| compound | space group | system | theory | computed energy gap [eV] |
|---|---|---|---|---|
| monoclinic Au3InSbBi | P21/m | - | rMS-RPBEl | 0.00 |
| hexagonal W3VS8 | P-6m2 | - | LDA (VWN) | 0.00 |
| wolframite indium orthoniobate | - | +1.5% strain along the [010] axis, no transverse cell relaxation | evGW@r²SCAN | 5.30 |
| AgLiIn2Te4 | Fmm2 | - | HSE06 | 1.29 |